Computed values

At the LDA level, a free-standing 2D crystal of ZrMoP$_2$Cl$_2$ shows a near-Fermi-level density of states (DOS, window half-width ≈ 0.2 eV) of 0.757 states/eV per atom.
According to GGA-PBE, LaLi2In (Fm-3m) (at 1 GPa) has a near-Fermi-level density of states (DOS, window half-width ≈ 0.2 eV) of 0.286 states/eV per atom and a mean carrier speed at the Fermi energy of 3.736 10⁵ m/s.
At the GGA-PBEsol level, Ni$_4$AuCuSn$_2$ (Amm2, #38) ([100] axis strained uniaxially by +0.5%) shows a near-Fermi-level density of states (DOS, window half-width ≈ 0.2 eV) of 0.585 states/eV per atom, a strain energy of 0.127 meV/atom and a uniaxial stress (tension positive) of 0.644 GPa.
At the rSCAN level, VPtS$_4$ (P2/m, #10) shows a near-Fermi-level density of states (DOS, window half-width ≈ 0.2 eV) of 0.418 states/eV per atom, a spin polarization near the Fermi level of 65.69 % and a maximum spin magnetic moment on a single atom of 1.315 Bohr magnetons.
At the GGA-PBE level, VWS2Se2 (P3m1, #156) shows a near-Fermi-level density of states (DOS, window half-width ≈ 0.2 eV) of 0.216 states/eV per atom, a spin polarization near the Fermi level of -51.22 % and a maximum spin magnetic moment on a single atom of 1.005 Bohr magnetons.
According to r²SCAN, TiCrC$_2$ (R$\bar{3}$m, #166) has a near-Fermi-level density of states (DOS, window half-width ≈ 0.2 eV) of 0.438 states/eV per atom and a mean carrier speed at the Fermi energy of 3.133 10⁵ m/s.
At the GGA-PBE level, Ba$_2$RuTaO$_6$ (P4/mmm, #123) (remark: doubtful) shows a near-Fermi-level density of states (DOS, window half-width ≈ 0.2 eV) of 0.286 states/eV per atom and a spin polarization near the Fermi level of -37.86 %.
At the rev-vdW-DF2 level, Nb$_3$Ge (Pm$\bar{3}$n, #223) (cell parameters taken from V$_3$Ge) shows a near-Fermi-level density of states (DOS, window half-width ≈ 0.2 eV) of 1.018 states/eV per atom.
According to LDA (VWN), In$_2$BSb$_3$ (Imm2, #44) has a near-Fermi-level density of states (DOS, window half-width ≈ 0.2 eV) of 0.076 states/eV per atom.
At the GGA-PBE level, Mg$_2$LuB$_6$ (Cmmm, #65) shows a near-Fermi-level density of states (DOS, window half-width ≈ 0.2 eV) of 0.187 states/eV per atom.
At the revPBE level, antiperovskite Co$_3$InN (cell parameters taken from Co$_3$CdN) shows a near-Fermi-level density of states (DOS, window half-width ≈ 0.2 eV) of 0.564 states/eV per atom, a spin polarization near the Fermi level of -43.41 % and a maximum spin magnetic moment on a single atom of 0.981 Bohr magnetons.
According to r²SCAN, BaMn$_2$SbBi (P3m1, #156) has a near-Fermi-level density of states (DOS, window half-width ≈ 0.2 eV) of 0.160 states/eV per atom and a maximum spin magnetic moment on a single atom of 4.041 Bohr magnetons.